* dissociative electron attachment to gas-phase MoH2F3 yielding H⁻ and MoHF3: r2SCAN-D4//ωB97X-D3(BJ) (remark: not checked against measurements) thermochemical threshold energy at 0 K 1.12 eV
* zinc-blende BP [F-43m], interstitial Cr, neutral, 1e20 defects/cm³: PBEsol (partly with r2SCAN force constants) + T-matrix and Boltzmann transport (remark: the same calculation in r2SCAN missed its lab check; from a small supercell, whose images affect the defect strongly) lattice thermal conductivity at 300 K (free paths limited by boundaries to 20 nm) 23.0 W/(m K), lattice thermal conductivity at 300 K (free paths limited by boundaries to 100 nm) 48.0 W/(m K), lattice thermal conductivity at 300 K (free paths limited by boundaries to 1000 nm) 93.2 W/(m K)
* Al7BN8 [Cm], interstitial H, an ordered alloy: DFT (r2SCAN) distance from the H atom to its nearest neighbour, N (charge +1) 1.02 Å, distance from the H atom to its nearest neighbour, Al (charge -1) 1.87 Å
* 3C-SiC [F-43m], As(C) defect, charge +1, defect conc. 1E20 cm-3, w/o free-carrier scattering: HSE06 (partly with r2SCAN force constants) + T-matrix and Boltzmann transport (remark: the same calculation in r2SCAN missed its lab check on dopants that give free carriers) mean phonon-defect scattering rate from the mass change alone (2 THz) 0.38 ns⁻¹, mean phonon-defect scattering rate from the mass change alone (3 THz) 2.5 ns⁻¹, mean phonon-defect scattering rate from the mass change alone (4 THz) 12 ns⁻¹, mean phonon-defect scattering rate from the mass change alone (6 THz) 210 ns⁻¹, mean phonon-defect scattering rate from the mass change alone (8 THz) 110 ns⁻¹, mean phonon-defect scattering rate from the mass change alone (12 THz) 58 ns⁻¹
* gas-phase dissociative electron attachment e⁻ + n-C3F7OCH3 → CF3CF2CF2OCH2 + H⁻, parent molecule: heptafluoropropyl methyl ether: PBE0-D3(BJ)//ωB97X-D3(BJ) (remark: not checked against measurements) thermochemical threshold energy at 0 K 3.54 eV
* CH2CHCCH2 adsorbed on the Mo(110) surface: r2SCAN+rVV10//rev-vdW-DF2 (remark: the same calculation in rev-vdW-DF2 missed its lab check) formation energy (against CH4(g) and H2(g)) 2.28 eV
* non-crystalline In–Ga–Zn oxide with [In]:[Ga]:[Zn] = 1:2:1, O atom (bonded to 2 In and 2 Ga at 1.98 to 2.26 Å), pristine, quenched model 1: r2SCAN with semicore states (remark: such values missed their lab check; a learned potential made the glass) quadrupole coupling C_Q of ¹⁷O -2.50 MHz
* phosphorus-doped SiGe (F-43m) with a dopant concentration of 7.3×10²⁰ atoms/cm³ (3.12% of the silicon replaced), atomically ordered alloy, neutral dopants on a regular lattice, r2SCAN cell of the dopant-free crystal, SOC off: TASK on r2SCAN geometries (remark: the same calculation in HSE06 missed its lab check) calculated change in the band gap (undoped host with as many electrons in jellium) -0.025 eV, optical effective mass (undoped host with as many electrons in jellium) 0.352 m_e, unscreened plasma energy (undoped host with as many electrons in jellium) 1.69 eV
* Rb + Ba system (two neutral atoms in free space), lowest electronic state found, relative to the separated-atom limit: scalar-relativistic ωB97M-V (remark: not checked against measurements) interaction energy (0.35 Å apart) 8053.8 eV, interaction energy (0.4 Å apart) 5513.3 eV, interaction energy (0.45 Å apart) 3930.9 eV, interaction energy (0.5 Å apart) 2911.1 eV, interaction energy (0.6 Å apart) 1698.2 eV, interaction energy (0.7 Å apart) 1008.1 eV
* SiCl2(NH2) + Cl⁺ + 2e⁻ channel in the electron ionization of gas-phase SiCl3(NH2): CCSD(T)//ωB97X-D3(BJ) (remark: not checked against measurements) thermochemical threshold energy at 0 K 17.67 eV
* the aqueous cleavage of the Si-H bond of Si(OH)-H on an edge of a ten-atom cage cut from silicon and capped with H, as on a (100) face (a cluster model of silicon) by water, 3 further explicit waters, in pure water, associative path: LC-ωPBE-D3(BJ)/SMD//B3LYP-D4 (remark: this method missed its lab check; in ωB97M-V/SMD it lies below a neighboring minimum, so is no barrier from that side) Gibbs energy of the first transition state relative to the separated reactants (Si-O forms and 2 H transfers, 25 °C) 90.1 kJ/mol
* neutral complex [Co(H3SiO4)(OH)(H2O)4] in water, octahedral, quartet, ligand bound by 1 O, protonated at O ×3; ligand, in any protonation state: silicate: B3LYP-D4/C-PCM with 12 explicit outer waters mean bond length from Co to the ligand's O 2.110 Å, mean bond length from Co to hydroxide 2.055 Å, mean bond length from Co to water 2.200 Å, number of hydrogen bonds donated to the outer waters 8, number of hydrogen bonds accepted from the outer waters 9